First-principles data

compound  system  method  remark  ΔE of reaction with adsorbates at infinite separation [eV]
reaction of Ni(acac)2* with H* to form Ni(acac)* and Hacac* on the Ni(111) surface  Hacac: acetylacetone (enol), acac: acetylacetonate  rev-vdW-DF2  this method puts whole depositions too far uphill  0.78
CCHCHCHCHC + O → CCHCHCHCC + OH reaction with all species adsorbed on Ir(111)  -  rev-vdW-DF2  not checked against measurements  0.73